Computed values

Au2Pd3Ba [Cmmm], (201)-oriented surface by DFT (r2SCAN) → surface energy σ 1.1 J m-2